Calculated properties

PET-MAD-S 1.6 (machine-learned potential) gives the neutral point defect V_La in tetragonal LaRhC2 [P41, no. 76] (32-atom cell, from the pure elements) a formation enthalpy of 4.50 eV. r2SCAN predicts that a neutral Zr vacancy in Sc3ZrSn2 [P-4m2] (24-atom cell, from the pure elements) has a formation enthalpy of 1.55 eV. r²SCAN+rVV10 predicts that the neutral point defect V_W in orthorhombic WSSe [Pnnm, no. 58] (24-atom cell, from the pure elements) (remark: doubtful: it includes the strain energy of another functional's geometry) has a formation enthalpy of 5.22 eV. r²SCAN+D3(BJ)-ATM predicts that the neutral point defect V_Te (next to 1 Mg and 3 Zn) in monoclinic ordered Mg0.2Zn0.8S0.6Te0.4 [Cm, no. 8] (30-atom cell, from the pure elements) has a formation enthalpy of 2.86 eV. r2SCAN predicts that the neutral point defect He_i in orthorhombic ordered K3OCl0.5Br0.5 [Cmmm, no. 65] (30-atom cell, from the pure elements) has a formation enthalpy of 0.20 eV. PET-OMat-S (machine-learned potential) gives the neutral point defect V_Al (site 1 of 5) in triclinic Ru2Cu3Al10 [P-1, no. 2] (30-atom cell, from the pure elements) a formation enthalpy of 2.44 eV. vdW-DF-cx predicts that the neutral point defect V_Ge (site 3 of 6) in monoclinic Ge6STe5 [Pm, no. 6] (24-atom cell, from the pure elements) (remark: doubtful: it includes the strain energy of another functional's geometry) has a formation enthalpy of 1.16 eV. mBEEF predicts that the neutral point defect V_C (site 2 of 2) in trigonal Hf8C3N3S2 [P-3m1, no. 164] (48-atom cell, from the pure elements) (remark: doubtful: it includes the strain energy of another functional's geometry) has a formation enthalpy of 2.30 eV. r2SCAN gives the neutral point defect V_Co in trigonal CoAl3 [P-3m1, no. 164] (36-atom cell, Al-rich) a formation enthalpy of 0.72 eV. HSE06 predicts that the neutral point defect Te_i in monoclinic ordered Sn0.25Ge0.75Se0.875Te0.125 [Pm, no. 6] (32-atom cell, from the pure elements) (remark: doubtful: it includes the strain energy of another functional's geometry) has a formation enthalpy of 2.08 eV. MS-B86bl predicts that the neutral point defect Mg_Sb in orthorhombic Mg2Pt5Sb [Pbam, no. 55] (32-atom cell, from the pure elements) (remark: doubtful: it includes the strain energy of another functional's geometry) has a formation enthalpy of -0.88 eV. r2SCAN predicts that a neutral N interstitial in Al [Fm-3m] (27-atom cell, from the pure elements) (remark: doubtful) has a formation enthalpy of -1.00 eV. SevenNet-l3i5 (machine-learned potential) gives a neutral Ni vacancy (next to 2 Fe, 8 Ni and 2 Zn) in FeNi6Zn [P4/mmm] (32-atom cell, from the pure elements) a formation enthalpy of 1.22 eV. r²SCAN+D3(BJ) gives a neutral Se-on-S antisite in Mo2SSe3 [P3m1] (24-atom cell, from the pure elements) a formation enthalpy of 0.40 eV. r²SCAN+SOC gives the neutral point defect V_Al (site 2 of 4) in trigonal YZr3Al8 [P3m1, no. 156] (36-atom cell, from the pure elements) a formation enthalpy of 2.61 eV. PBEsol predicts that a neutral As vacancy (site 2 of 2) in Ga3PAsSb [P3m1] (36-atom cell, from the pure elements) (remark: doubtful) has a formation enthalpy of 2.16 eV.